rhombohedral V2Be3Si (R-3m)
functional: phonons alone in r²SCAN, at 300 K
electron MFP at 300 K from r²SCAN: 40.5 nm